First-principles data

r2SCAN+rVV10 run on amorphous SiO2 with 4.1 OH per nm², reaction O-H* + Ru(tmm)(CO)3 → O-Ru(CO)3(tmm·H)* (Ru(tmm)(CO)3 = tricarbonyl(trimethylenemethane)ruthenium) at a full inhibitor layer of benzotriazole (bound by benzotriazole + OH* → C6H4N3* + H2O; 2.1 per nm²), less one molecule per cell,, 1.45 nm² cell (remark: one patch of a glass that a learned potential made; the reference layer relaxed to a lower form; the slab has a lower form) finished: Bader charge of the reacting O atom at the transition state = -1.48 e, Bader charge of the reacting H atom at the transition state = 0.62 e, Bader charge of the reacting Ru atom at the transition state = 0.94 e, Bader charge of the reacting C atom at the transition state = -0.13 e